Calculated properties

We ran r²SCAN+D3(BJ)-ATM on aluminum vanadate (AlVO<sub>4</sub>) in Fd-3m and found that its reciprocal of the direction-averaged inverse hole effective mass is 1.419 m0. When Zn2HfO4 in Pbam is calculated with PBEsol, the reciprocal of the direction-averaged inverse hole effective mass is 1.414 m0, the modulus of rigidity (Hill average) is 59.84 GPa, the Young's modulus (Voigt–Reuss–Hill average) is 160.6 GPa, the Hill-averaged Poisson ratio is 0.342 and the aggregate compressional wave velocity V<sub>P</sub> is 5.720 km/s. We ran PBEsol on ZnThN<sub>2</sub> in Pmmn and found that its reciprocal of the direction-averaged inverse hole effective mass is 1.485 m0, its modulus of rigidity (Hill average) is 47.54 GPa, its Young's modulus (Voigt–Reuss–Hill average) is 124.5 GPa, its maximum zone-centre vibrational frequency of the computational cell is 589.3 cm^-1, its Hill-averaged Poisson ratio is 0.310 and its aggregate compressional wave velocity V<sub>P</sub> is 4.389 km/s. When SrHgAsH in P3m1 is calculated with PBEsol, the reciprocal of the direction-averaged inverse hole effective mass is 0.364 m0, the modulus of rigidity (Hill average) is 29.04 GPa, the Young's modulus (Voigt–Reuss–Hill average) is 72.87 GPa, the elastic modulus C<sub>11</sub> is 115.5 GPa and the elastic modulus C<sub>12</sub> is 41.66 GPa. We ran optB88-vdW on Cs<sub>4</sub>Au<sub>2</sub>PSb in Amm2 and found that its reciprocal of the direction-averaged inverse hole effective mass is 1.052 m0. We ran rVV10 on Te<sub>3</sub>SeO<sub>8</sub> in Ama2 and found that its reciprocal of the direction-averaged inverse hole effective mass is 1.535 m0 and its maximum zone-centre vibrational frequency of the computational cell is 783.4 cm^-1. We ran r2SCAN on BaTaNO<sub>2</sub> in P4mm (remark: doubtful) and found that its reciprocal of the direction-averaged inverse hole effective mass is 1.259 m0. We ran r²SCAN+D3(BJ)-ATM on Rb<sub>2</sub>MgI<sub>3</sub>Cl in Immm (remark: doubtful) and found that its reciprocal of the direction-averaged inverse hole effective mass is 1.779 m0. We ran PBEsol on CsRbSn<sub>2</sub>O<sub>3</sub> in R-3m and found that its reciprocal of the direction-averaged inverse hole effective mass is 0.208 m0, its modulus of rigidity (Hill average) is 19.64 GPa, its Young's modulus (Voigt–Reuss–Hill average) is 46.46 GPa, its elastic modulus C<sub>11</sub> is 77.04 GPa and its elastic modulus C<sub>12</sub> is 21.46 GPa. We ran PBEsol+D3(BJ) on MgZn<sub>4</sub>Se<sub>2</sub>Te<sub>3</sub> in R3m and found that its reciprocal of the direction-averaged inverse hole effective mass is 0.231 m0. We ran TASK on LaGaSe<sub>2</sub> in P2<sub>1</sub> and found that its reciprocal of the direction-averaged inverse hole effective mass is 0.568 m0. When Ba<sub>2</sub>AuO<sub>2</sub>Br in R-3m is calculated with r2SCAN (remark: doubtful), the reciprocal of the direction-averaged inverse hole effective mass is 4.553 m0.